| crystal | case | theory | remark | O K-edge XAS onset shift vs. the same atom in the defect-free structure [eV] | ΔE_centroid (O K-edge XAS, relative to the same atom without the defect) [eV] |
|---|---|---|---|---|---|
| amorphous InGaZnO4 (cooled at 270 K/ps) | O atom (neighbours Ga at 1.86 Å (which has 5 O), Zn at 1.94 Å (4 O), In at 2.13 Å (5 O); 2.62 Å from the defect) at an O vacancy (charge 0; the missing O was bonded to 2 Ga and 1 Zn; nearest metals Zn at 1.6 Å, Ga at 1.8 Å, Ga at 1.8 Å, Zn at 3.2 Å and In at 3.4 Å) | r²SCAN with a full core hole | such values missed their lab check; a learned potential made the glass | -0.43 | -0.21 |
| amorphous In-Ga-Zn oxide (In:Ga:Zn = 10:1:1) | O atom (of a hydroxyl; neighbours Zn at 2.13 Å (which has 5 O), In at 2.20 Å (6 O), In at 2.28 Å (5 O); H at 1.003 Å; 1.0 Å from the defect) at interstitial H (charge +1; as a hydroxyl; nearest metals Zn at 2.4 Å, In at 2.6 Å, Ga at 2.6 Å, In at 2.7 Å and In at 2.8 Å) | LAK with a full core hole on r²SCAN geometries | such values missed their lab check; a learned potential made the glass | 1.76 | 1.03 |